DFT results

At the r2SCAN+rVV10 level, Li-doped wurtzite ZnO with 8.33% cation substitution and compensating O vacancies on 4.17% of O sites (zero pressure, one Zn₄₄Li₄O₄₆ SQS) (remark: not checked against measurements) shows an electromechanical coupling coefficient k_t² of 10.2 %.
According to GGA-PBEsol, wurtzite Ga0.75Sc0.25N with In on 12.5% of the cation sites (stress-free, one quasi-random Ga30Sc12In6N48 cell) (remark: not checked against measurements) has an electromechanical coupling coefficient k_t² of 7.0 %.
According to r2SCAN+rVV10, Sc-doped wurtzite AlN with Sc on 50% of cation sites (zero pressure, one Al₂₄Sc₂₄N₄₈ SQS) (remark: this method missed its lab check) has an electromechanical coupling coefficient k_t² of 43.9 %.
At the DFT-LDA level, wurtzite AlN co-doped with Zn (16.7% of cation sites) and Si (16.7% of cation sites) ((0001) film, εxx = εyy = -1%, single SQS cell (Al₃₂Zn₈Si₈N₄₈)) (remark: the same calculation in r2SCAN+rVV10 missed its lab check) shows an electromechanical coupling coefficient k_t² of 3.6 %.
According to r2SCAN+rVV10, wurtzite GaN co-doped with Zn (4.17% of cation sites) and Ta (2.08% of cation sites) (zero pressure, one Ga₄₅Zn₂TaN₄₈ SQS) (remark: not checked against measurements) has an electromechanical coupling coefficient k_t² of 1.8 %.
At the DFT-LDA level, wurtzite ZnO co-doped with Li (4.17% of cation sites) and Ga (4.17% of cation sites) (zero pressure, one Zn₄₄Li₂Ga₂O₄₈ SQS) (remark: not checked against measurements) shows an electromechanical coupling coefficient k_t² of 7.8 %.
According to HSE06 hybrid DFT, wurtzite GaN with Dy on 4.17% of the cation sites (stress-free, one quasi-random Ga46Dy2N48 cell) (remark: not checked against measurements) has an electromechanical coupling coefficient k_t² of 2.1 %.
At the r2SCAN meta-GGA level, wurtzite GaN co-doped with Mg (8.33% of cation sites) and Zr (8.33% of cation sites) ((0001) film, εxx = εyy = -2%, single SQS cell (Ga₄₀Mg₄Zr₄N₄₈)) (remark: not checked against measurements) shows an electromechanical coupling coefficient k_t² of 1.9 %.
According to r2SCAN meta-GGA, In-doped wurtzite GaN with In on 4.17% of cation sites (zero pressure, one Ga₄₆In₂N₄₈ SQS) (remark: not checked against measurements) has an electromechanical coupling coefficient k_t² of 1.5 %.
According to GGA-PBEsol, Sb-doped wurtzite AlN with Sb on 25% of cation sites (zero pressure, one Al₃₆Sb₁₂N₄₈ SQS) (remark: the same calculation in r2SCAN+rVV10 missed its lab check) has an electromechanical coupling coefficient k_t² of 0.1 %.
At the DFT-LDA level, Y-doped wurtzite GaN with Y on 33.3% of cation sites ((0001) film, εxx = εyy = -2%, single SQS cell (Ga₃₂Y₁₆N₄₈)) (remark: not checked against measurements) shows an electromechanical coupling coefficient k_t² of 5.9 %.
According to GGA-PBEsol, wurtzite Al0.75Sc0.25N with Ca on 2.08% of the cation sites and Si on 2.08% of the cation sites (stress-free, one quasi-random Al34Sc12SiCaN48 cell) (remark: the same calculation in r2SCAN+rVV10 missed its lab check) has an electromechanical coupling coefficient k_t² of 16.5 %.